Calculated properties

Formula; Symmetry; System; Functional; Remark; Energy of substitution [eV]
MgLaPd₂Ga; No. 119; substitutional zirconium on the lanthanum site, 1/5 substitution; r²SCAN; -; 1.33
Cd3HgS3Se; Cm; Au substituting for Hg, 1 in 4; HSE; doubtful: it includes the strain energy of another functional's geometry; 1.72
SrNiSn₃; No. 107; substitutional calcium on the strontium site, 1/5 substitution; GGA-PBEsol; -; 0.36
La₄Ni₃Pb₄; No. 146; substitutional potassium on the lanthanum site (7-fold site), 1/12 substitution; PET-MAD-S 1.6 (machine-learned potential); -; 1.30
L12 PdCu₃; -; substitutional tantalum on the copper site, 1/24 substitution; N12; doubtful: it includes the strain energy of another functional's geometry; 0.05
Nb₃Cr₃C; No. 227; substitutional vanadium on the chromium site (6-fold site), 1/12 substitution; HSE; -; -1.31
Ba₃Hf₂BiO₉; No. 147; substitutional europium on the barium site (site 2 of 2), 1/9 substitution; MACE-MPA-0 (machine-learned potential); -; 0.08
Tl₂Au₄S₃; No. 59; substitutional lead on the gold site (site 2 of 2), 1/16 substitution; HSE; doubtful: it includes the strain energy of another functional's geometry; 1.11
Ta₂NbVN₄; No. 25; substitutional carbon on the nitrogen site (next to 1 Nb, 3 Ta and 2 V), 1/16 substitution; HSE; -; 1.84
FeSeO3F; P21/c; S substituting for O (site 1 of 3), 1 in 24; HSE; "not the ground state; doubtful: the cell isn't fully relaxed"; 2.71
V5Mo; P-3m1; W substituting for V (site 1 of 3), 1 in 30; r²SCAN+SOC; doubtful: it includes the strain energy of another functional's geometry; -0.10
TiHfCN; P4mm; P substituting for C (site 1 of 3), 1 in 12; HSE; -; 2.57
TaNb₂Fe₈Al; No. 156; substitutional cobalt on the iron site (site 2 of 4), 1/24 substitution; vdW-DF2; doubtful: it includes the strain energy of another functional's geometry; 0.01
YAlCO; No. 186; substitutional silicon on the carbon site, 1/8 substitution; PET-OMat-S+D3(BJ) (machine-learned potential); -; 1.31
Y₃CuAl₃; No. 2; substitutional gallium on the aluminum site (next to 2 Al), 1/12 substitution; PET-OMAD-S (machine-learned potential); -; -0.63
BiAt; No. 12; substitutional antimony on the bismuth site (3-fold site), 1/12 substitution; PET-MAD-S 1.6+D3(BJ) (machine-learned potential); -; 0.07
orthorhombic SrSnO₃; No. 62; substitutional potassium on the strontium site, 1/8 substitution; vdW-DF3-opt1; doubtful: it includes the strain energy of another functional's geometry; 4.86
Ca₃HfPd₄; No. 123; substitutional zirconium on the hafnium site, 1/4 substitution; HSE; -; 0.01
Zr₂PtPdCu₂In₂; No. 115; substitutional nickel on the copper site (site 1 of 2), 1/8 substitution; GGA-PBEsol; -; -0.09
Sn3Pt2S10; C2/m; As substituting for S (site 1 of 5), 1 in 30; HSE06+D3(BJ); doubtful: it includes the strain energy of another functional's geometry; 2.39
Rb₂SbF₅; No. 63; substitutional magnesium on the antimony site, 1/4 substitution; PET-OMat-S (machine-learned potential); -; -1.66
zircon-type YVO₄; -; substitutional tungsten on the yttrium site, 1/6 substitution; GGA-PBEsol; -; 8.04
thortveitite (Sc₂Si₂O₇); No. 12; substitutional hydrogen on the oxygen site (site 3 of 3), 1/21 substitution; HSE; -; 6.85
Mg₂LaPt; No. 63; substitutional indium on the magnesium site, 1/12 substitution; r²SCAN+SOC; doubtful: it includes the strain energy of another functional's geometry; -0.56
Ni3C; R-3c; Re substituting for Ni, 1 in 24; GGA-PBEsol; -; 0.81
Fe₅Co₂Ni; No. 160; substitutional manganese on the iron site (site 2 of 5), 1/20 substitution; r²SCAN+rVV10; doubtful: it includes the strain energy of another functional's geometry; -0.12
Ti2InN; P63/mmc; Pt substituting for Ti, 1 in 16; SevenNet-0 (machine-learned potential); -; 2.86
A15 Nb₃Si; -; substitutional ruthenium on the niobium site, 1/24 substitution; GGA-PBEsol; -; -0.78
L12 Au₃Cu; -; substitutional platinum on the gold site, 1/24 substitution; r²SCAN; -; -0.24
BaO₈Cl₂; No. 70; substitutional nitrogen on the oxygen site (2-fold site), 1/32 substitution; HSE; -; 4.71
In3S4; P-1; Se substituting for S (5-fold site), 1 in 20; PET-OMat-S (machine-learned potential); -; 0.03
YSc4GaN6; P2/m; O substituting for N (site 4 of 4), 1 in 12; r²SCAN; -; -2.77